Computed values

At the the Boltzmann equation for a metal (on r2SCAN's electron-phonon coupling, with PBEsol's spin-orbit correction) level, Lu2ZrN2 (Immm, #71) shows an electron mean free path λ at 300 K (r2SCAN, with any SOC correction) of 4.4 nm, an intrinsic (phonon-limited) resistivity ρ_e-ph at T = 300 K (r²SCAN plus SOC correction, if any) of 33.93 μΩ cm, an electrical resistivity of a square nanowire 8 nm wide at 300 K (r2SCAN, with any SOC correction) of 33.3 μΩ cm, an electron Drude lifetime τ_D at T = 300 K from r2SCAN, with spin–orbit correction if any of 8.4 fs, a resistivity anisotropy ρ_max/ρ_min (r2SCAN, with any spin-orbit correction) of 3.97 and a minimum over directions of the phonon-limited resistivity ρ at 300 K (r2SCAN, with SOC correction if any) of 24.13 μΩ cm.

At the phonons alone in r2SCAN, at 300 K level, NaCu3As2 (C2/m, #12) shows an electron mean free path λ at 300 K (r2SCAN, with any SOC correction) of 9.0 nm and an intrinsic (phonon-limited) resistivity ρ_e-ph at T = 300 K (r²SCAN plus SOC correction, if any) of 25.34 μΩ cm.